According to HSE06 on r2SCAN geometries, an O atom (bonded to 3 Ga; 2.68 Å from the defect) at an O vacancy holding one H (charge -1; as H on metal; the missing O was bonded to 1 In, 1 Ga and 2 Zn; nearest metals Ga at 1.9 Å, Zn at 2.0 Å, In at 2.2 Å, Zn at 2.7 Å and Ga at 3.5 Å) in underdense amorphous InGaZnO<sub>4</sub> of density 5.53 g/cm³ (remark: such values missed their lab check; a learned potential made the glass; it may ionize in a larger cell; metals trap two of the electrons, and in HSE06 such forms are almost never as stable as charge +1) has a ¹⁷O quadrupole coupling constant (C_Q) of 5.35 MHz.